DFT results

- Ag4 Ga5 Zn2 in No. 12, (110)-oriented surface, 8.7 Å slab: DFT-PBEsol surface energy per unit area 0.79 J/m²
- YInSe3 in R3c, (11-20) surface, 3.5 Å film: DFT-r2SCAN (remark: doubtful: it includes the strain energy of another functional's geometry) surface energy per unit area 0.61 J/m²
- ZrVS4 in Pc, (010) surface, 12.0 Å film: SevenNet-l3i5 (machine-learned potential) surface energy per unit area 0.67 J/m²
- Al3 Co2 Hf3 Rh1 in No. 189, (10-10)-oriented surface, 5.9 Å slab: SevenNet-0 (machine-learned potential) surface energy per unit area 1.82 J/m²